rev-vdW-DF2 gives tungsten substituting for titanium in tetragonal TiZrGe (I4/mmm) (1/10 substitution) (remark: doubtful: it includes the strain energy of another functional's geometry) a ΔE_sub of 0.5 eV.